Calculated properties

PBEsol run on vacancy-compensated Mg-doped Pca2₁ Hf0.5Zr0.5O2, Mg on 3.12% of cation sites and vacancies on 1.56% of O sites, (001) layer under equibiaxial strain of -1%, one Zr16Hf15MgO63 special quasi-random cell, domain-wall-free polarization reversal through the tetragonal phase (remark: the same calculation in r2SCAN+rVV10 missed its lab check; real films switch at far lower fields) finished: intrinsic Ec from the steepest slope of the path (forward) = 10.9 MV/cm, Ec (intrinsic, max. path slope, backward) = 10.0 MV/cm
r2SCAN run on vacancy-compensated Sr-doped Pca2₁ HfO2, Sr on 3.12% of cation sites and vacancies on 1.56% of O sites, (111) layer under equibiaxial strain of -3%, one Hf31SrO63 special quasi-random cell, domain-wall-free polarization reversal through the tetragonal phase (remark: the same calculation in r2SCAN+rVV10 missed its lab check; the tetragonal structure is no minimum here, so the path may pass by others; real films switch at far lower fields) finished: intrinsic Ec from the steepest slope of the path (forward) = 26.6 MV/cm, Ec (intrinsic, max. path slope, backward) = 21.4 MV/cm
PBEsol run on polar orthorhombic (Pca21) ZrO2 with Sc on 12.5% of the cation sites and Ta on 12.5% of the cation sites, stress-free, one quasi-random Zr24Sc4Ta4O64 cell, uniform polarization reversal through the tetragonal structure (remark: the same calculation in r2SCAN+rVV10 missed its lab check; real films switch at far lower fields) finished: intrinsic Ec from the steepest slope of the path (forward) = 10.5 MV/cm, Ec (intrinsic, max. path slope, backward) = 13.7 MV/cm
PBEsol run on wz-AlN:Mg,Ti with 4.17% Mg and 4.17% Ti as percentages of all cation sites, fully relaxed, one Al44Mg2Ti2N48 SQS, uniform switching through the layered hexagonal (P6_3/mmc) structure (remark: the same calculation in r2SCAN+rVV10 missed its lab check; real films switch at far lower fields) finished: intrinsic Ec from the steepest slope of the path (forward) = 23.3 MV/cm, Ec (intrinsic, max. path slope, backward) = 23.0 MV/cm
PBEsol run on wz-AlN:Zn,Ta with 25% Zn and 12.5% Ta as percentages of all cation sites, fully relaxed, one Al30Zn12Ta6N48 SQS, uniform switching through the layered hexagonal (P6_3/mmc) structure (remark: the same calculation in r2SCAN+rVV10 missed its lab check; real films switch at far lower fields) finished: intrinsic Ec from the steepest slope of the path (forward) = 16.5 MV/cm, Ec (intrinsic, max. path slope, backward) = 16.5 MV/cm
r²SCAN+rVV10 run on Hf0.5Zr0.5O2:Ge (Pca2₁, Ge on 6.25% of cation sites), (001) film, -2% biaxial strain, Hf15Zr15Ge2O64 SQS cell, homogeneous polarization switching via Pbcm with O crossing the cation planes (remark: this method missed its lab check; real films switch at far lower fields) finished: intrinsic Ec from the steepest slope of the path (forward) = 14.0 MV/cm, Ec (intrinsic, max. path slope, backward) = 14.6 MV/cm
r2SCAN run on Hf0.5Zr0.5O2:Si (Pca2₁, Si on 3.12% of cation sites), 0 GPa, one Zr16Hf15SiO64 quasirandom supercell, spatially uniform +P to −P switching, cross-plane oxygen motion through Pbcm (remark: the same calculation in r2SCAN+rVV10 missed its lab check; real films switch at far lower fields) finished: intrinsic Ec from the steepest slope of the path (forward) = 25.0 MV/cm, Ec (intrinsic, max. path slope, backward) = 19.4 MV/cm
r²SCAN+rVV10 run on polar orthorhombic (Pca21) HfO2 with Mg on 6.25% of the cation sites and compensating vacancies on 3.12% of the O sites, stress-free, one quasi-random Hf30Mg2O62 cell, uniform polarization reversal with oxygen crossing the cation planes, through Pbcm (remark: this method missed its lab check; real films switch at far lower fields) finished: intrinsic Ec from the steepest slope of the path (forward) = 22.4 MV/cm, Ec (intrinsic, max. path slope, backward) = 16.8 MV/cm
r2SCAN run on wz-AlN:Ca,Ge with 12.5% Ca and 12.5% Ge as percentages of all cation sites, fully relaxed, one Al36Ca6Ge6N48 SQS, uniform switching through the layered hexagonal (P6_3/mmc) structure (remark: the same calculation in r2SCAN+rVV10 missed its lab check; real films switch at far lower fields) finished: intrinsic Ec from the steepest slope of the path (forward) = 35.7 MV/cm, Ec (intrinsic, max. path slope, backward) = 34.0 MV/cm
r²SCAN+rVV10 run on polar orthorhombic (Pca21) HfO2 with Y on 12.5% of the cation sites and Ta on 12.5% of the cation sites, stress-free, one quasi-random Hf24Y4Ta4O64 cell, uniform polarization reversal through the tetragonal structure (remark: this method missed its lab check; real films switch at far lower fields) finished: intrinsic Ec from the steepest slope of the path (forward) = 13.1 MV/cm, Ec (intrinsic, max. path slope, backward) = 14.8 MV/cm
r²SCAN+rVV10 run on polar orthorhombic HfO2 (space group Pca2_1) with compensating V_O on 1.56% of O sites and Al on 6.25% of cation sites, the dopants filling adjacent cation planes normal to the b axis in turn, no applied stress, Hf30Al2O63 supercell, polarization reversed uniformly by way of the tetragonal phase (remark: this method missed its lab check; real films switch at far lower fields) finished: intrinsic Ec from the steepest slope of the path (forward) = 11.0 MV/cm, Ec (intrinsic, max. path slope, backward) = 6.6 MV/cm
LDA run on Hf0.75Zr0.25O2 in the polar orthorhombic phase (space group Pca2_1, No. 29) with uncompensated V_O on 3.12% of O sites, σ = 0, Hf24Zr8O62 SQS (one configuration), homogeneous P reversal through P4_2/nmc (remark: the same calculation in r2SCAN+rVV10 missed its lab check; real films switch at far lower fields) finished: intrinsic Ec from the steepest slope of the path (forward) = 16.2 MV/cm, Ec (intrinsic, max. path slope, backward) = 16.7 MV/cm
PBEsol run on ZrO2:Ce (Pca2₁, Ce on 6.25% of cation sites), (001)-oriented film at 0% epitaxial strain, biaxial, one Zr30Ce2O64 special quasirandom structure, uniform switching in which polar layers become spacers and vice versa (remark: the same calculation in r2SCAN+rVV10 missed its lab check; real films switch at far lower fields) finished: intrinsic Ec from the steepest slope of the path (forward) = 8.7 MV/cm, Ec (intrinsic, max. path slope, backward) = 8.2 MV/cm
PBEsol run on vacancy-compensated Gd-doped Pca2₁ ZrO2, Gd on 6.25% of cation sites and vacancies on 1.56% of O sites, (111)-oriented film at 0% epitaxial strain, biaxial, one Zr30Gd2O63 special quasirandom structure, uniform switching in which polar layers become spacers and vice versa (remark: the same calculation in r2SCAN+rVV10 missed its lab check; real films switch at far lower fields) finished: intrinsic Ec from the steepest slope of the path (forward) = 5.0 MV/cm, Ec (intrinsic, max. path slope, backward) = 4.9 MV/cm
r2SCAN run on orthorhombic Pca2₁ HfO2, (101) film, +2% biaxial strain, homogeneous switching with exchange of the polar and spacer layers (remark: the same calculation in r2SCAN+rVV10 missed its lab check; another path to the same state is lower; real films switch at far lower fields) finished: intrinsic Ec from the steepest slope of the path (forward) = 12.7 MV/cm, Ec (intrinsic, max. path slope, backward) = 12.8 MV/cm
LDA run on polar orthorhombic (Pca21) Hf0.5Zr0.5O2 with Sn on 18.8% of the cation sites, stress-free, one quasi-random Hf13Zr13Sn6O64 cell, uniform polarization reversal through the tetragonal structure (remark: the same calculation in r2SCAN+rVV10 missed its lab check; real films switch at far lower fields) finished: intrinsic Ec from the steepest slope of the path (forward) = 14.6 MV/cm, Ec (intrinsic, max. path slope, backward) = 12.8 MV/cm
LDA run on Hf0.5Zr0.5O2:Si (Pca2₁, Si on 6.25% of cation sites), (111) layer under equibiaxial strain of 0%, one Hf15Zr15Si2O64 special quasi-random cell, domain-wall-free polarization reversal through the tetragonal phase (remark: the same calculation in r2SCAN+rVV10 missed its lab check; the tetragonal structure is distorted; real films switch at far lower fields) finished: intrinsic Ec from the steepest slope of the path (forward) = 25.6 MV/cm, Ec (intrinsic, max. path slope, backward) = 9.2 MV/cm
LDA run on wurtzite Al0.67Sc0.33N with 16.7% La on the cation sublattice, (0001) layer under equibiaxial strain of -2%, one Al24Sc16La8N48 special quasi-random cell, domain-wall-free polarity inversion through the h-BN-like layered structure (remark: the same calculation in r2SCAN+rVV10 missed its lab check; real films switch at far lower fields) finished: intrinsic Ec from the steepest slope of the path (forward) = 33.0 MV/cm, Ec (intrinsic, max. path slope, backward) = 33.9 MV/cm
LDA run on wz-GaN:Ca,Ta with 33.3% Ca and 16.7% Ta as percentages of all cation sites, fully relaxed, one Ga24Ca16Ta8N48 SQS, uniform switching through the layered hexagonal (P6_3/mmc) structure (remark: the same calculation in r2SCAN+rVV10 missed its lab check; real films switch at far lower fields) finished: intrinsic Ec from the steepest slope of the path (forward) = 12.0 MV/cm, Ec (intrinsic, max. path slope, backward) = 13.3 MV/cm
PBEsol run on wz-GaN:Sr,Sn with 8.33% Sr and 8.33% Sn as percentages of all cation sites, fully relaxed, one Ga40Sr4Sn4N48 SQS, uniform switching through the layered hexagonal (P6_3/mmc) structure (remark: the same calculation in r2SCAN+rVV10 missed its lab check; real films switch at far lower fields) finished: intrinsic Ec from the steepest slope of the path (forward) = 37.6 MV/cm, Ec (intrinsic, max. path slope, backward) = 34.8 MV/cm
PBEsol run on wurtzite Al0.75Sc0.25N with 16.7% La on the cation sublattice, (0001) layer under equibiaxial strain of +3%, one Al28Sc12La8N48 special quasi-random cell, domain-wall-free polarity inversion through the h-BN-like layered structure (remark: the same calculation in r2SCAN+rVV10 missed its lab check; real films switch at far lower fields) finished: intrinsic Ec from the steepest slope of the path (forward) = 15.4 MV/cm, Ec (intrinsic, max. path slope, backward) = 17.6 MV/cm
LDA run on polar orthorhombic (Pca21) ZrO2 with Ti on 6.25% of the cation sites, (001) film at -3% biaxial strain, one quasi-random Zr30Ti2O64 cell, uniform polarization reversal with the polar and spacer layers swapping roles (remark: the same calculation in r2SCAN+rVV10 missed its lab check; real films switch at far lower fields) finished: intrinsic Ec from the steepest slope of the path (forward) = 11.5 MV/cm, Ec (intrinsic, max. path slope, backward) = 11.5 MV/cm
PBEsol run on polar Pca2₁ Hf0.5Zr0.5O2 with cation-site La and anion-site F fractions of 6.25% and 3.12% respectively, σ = 0, Hf15Zr15La2O62F2 SQS (one configuration), homogeneous P reversal through P4_2/nmc (remark: the same calculation in r2SCAN+rVV10 missed its lab check; real films switch at far lower fields) finished: intrinsic Ec from the steepest slope of the path (forward) = 11.2 MV/cm, Ec (intrinsic, max. path slope, backward) = 9.9 MV/cm
PBEsol run on wurtzite AlN with 33.3% Gd on the cation sublattice, fully relaxed, one Al32Gd16N48 SQS, uniform switching through the layered hexagonal (P6_3/mmc) structure (remark: the same calculation in r2SCAN+rVV10 missed its lab check; real films switch at far lower fields) finished: intrinsic Ec from the steepest slope of the path (forward) = 22.6 MV/cm, Ec (intrinsic, max. path slope, backward) = 24.5 MV/cm
PBEsol run on wurtzite AlN with 16.7% La on the cation sublattice, (0001) layer under equibiaxial strain of +1%, one Al40La8N48 special quasi-random cell, domain-wall-free polarity inversion through the h-BN-like layered structure (remark: the same calculation in r2SCAN+rVV10 missed its lab check; real films switch at far lower fields) finished: intrinsic Ec from the steepest slope of the path (forward) = 32.7 MV/cm, Ec (intrinsic, max. path slope, backward) = 31.0 MV/cm
LDA run on polar Pca2₁ phase of HfO2 with 12.5 cat.% La and 12.5 cat.% Nb, 0 GPa, one Hf24La4Nb4O64 quasirandom supercell, spatially uniform +P to −P switching, cross-plane oxygen motion through Pbcm (remark: the same calculation in r2SCAN+rVV10 missed its lab check; real films switch at far lower fields) finished: intrinsic Ec from the steepest slope of the path (forward) = 15.6 MV/cm, Ec (intrinsic, max. path slope, backward) = 15.5 MV/cm
r²SCAN+rVV10 run on polar orthorhombic (Pca21) Hf0.5Zr0.5O2 with Lu on 12.5% of the cation sites and compensating vacancies on 3.12% of the O sites, stress-free, one quasi-random Hf14Zr14Lu4O62 cell, uniform polarization reversal with oxygen crossing the cation planes, through Pbcm (remark: this method missed its lab check; real films switch at far lower fields) finished: intrinsic Ec from the steepest slope of the path (forward) = 23.0 MV/cm, Ec (intrinsic, max. path slope, backward) = 32.7 MV/cm
LDA run on polar orthorhombic (Pca21) ZrO2 with Y on 6.25% of the cation sites and compensating vacancies on 1.56% of the O sites, (001) film at 0% biaxial strain, one quasi-random Zr30Y2O63 cell, uniform polarization reversal with oxygen crossing the cation planes, through Pbcm (remark: the same calculation in r2SCAN+rVV10 missed its lab check; real films switch at far lower fields) finished: intrinsic Ec from the steepest slope of the path (forward) = 16.3 MV/cm, Ec (intrinsic, max. path slope, backward) = 15.3 MV/cm
r2SCAN run on wz-Al0.67Sc0.33N:Mg,Hf with 8.33% Mg and 8.33% Hf as percentages of all cation sites, fully relaxed, one Al24Sc16Hf4Mg4N48 SQS, uniform switching through the layered hexagonal (P6_3/mmc) structure (remark: the same calculation in r2SCAN+rVV10 missed its lab check; real films switch at far lower fields) finished: intrinsic Ec from the steepest slope of the path (forward) = 6.3 MV/cm, Ec (intrinsic, max. path slope, backward) = 4.7 MV/cm
r²SCAN+rVV10 run on vacancy-compensated Gd-doped Pca2₁ Hf0.5Zr0.5O2, Gd on 6.25% of cation sites and vacancies on 1.56% of O sites, (111) layer under equibiaxial strain of +2%, one Hf15Zr15Gd2O63 special quasi-random cell, domain-wall-free polarization reversal through the tetragonal phase (remark: this method missed its lab check; the tetragonal structure is distorted; real films switch at far lower fields) finished: intrinsic Ec from the steepest slope of the path (forward) = 8.8 MV/cm, Ec (intrinsic, max. path slope, backward) = 6.4 MV/cm
r2SCAN run on vacancy-compensated Mg-doped Pca2₁ ZrO2, Mg on 3.12% of cation sites and vacancies on 1.56% of O sites, (001) film, +3% biaxial strain, Zr31MgO63 SQS cell, homogeneous polarization switching via Pbcm with O crossing the cation planes (remark: the same calculation in r2SCAN+rVV10 missed its lab check; real films switch at far lower fields) finished: intrinsic Ec from the steepest slope of the path (forward) = 14.8 MV/cm, Ec (intrinsic, max. path slope, backward) = 14.8 MV/cm
r2SCAN run on polar orthorhombic (Pca21) ZrO2 with Sn on 6.25% of the cation sites and uncompensated vacancies on 3.12% of the O sites, stress-free, one quasi-random Zr30Sn2O62 cell, uniform polarization reversal with oxygen crossing the cation planes, through Pbcm (remark: the same calculation in r2SCAN+rVV10 missed its lab check; real films switch at far lower fields) finished: intrinsic Ec from the steepest slope of the path (forward) = 12.7 MV/cm, Ec (intrinsic, max. path slope, backward) = 12.8 MV/cm